First-principles data

- beta-Li₃N, under uniaxial strain of -1.5% in the [11̄00] direction: GLLB-SC computed smallest direct gap 4.346 eV